Computed values

Calculations on MoO2Cl2 adsorbed on a full inhibitor layer of ethanethiol (bound by EtSH → C2H5S* + ½ H2; 5.9 per nm²) on bare molybdenum(110) (supercell area of 1.54 nm²) with r2SCAN+rVV10 (remark: it binds more strongly between the inhibitors; the adsorbed precursor is ionized, so this holds only at about one per cell) yield a shortest distance from the molecule's Mo to an inhibitor's H of 2.86 Å, a height of the precursor's Mo above the undisturbed layer's top heavy atom of 2.2 Å and a net Bader charge of the adsorbed molecule of -0.70 e.

With r2SCAN+rVV10, we obtain for MoOF4 adsorbed on a full inhibitor layer of aniline (bound by aniline → C6H6N* + ½ H2; 4.5 per nm²) on bare TiN(100) (1.78 nm² cell) (remark: the adsorbed precursor is ionized, so this holds only at about one per cell) a shortest distance from the molecule's Mo to an inhibitor's H of 2.99 Å, a height of the precursor's Mo above the undisturbed layer's top heavy atom of 2.9 Å and a net Bader charge of the adsorbed molecule of -0.52 e.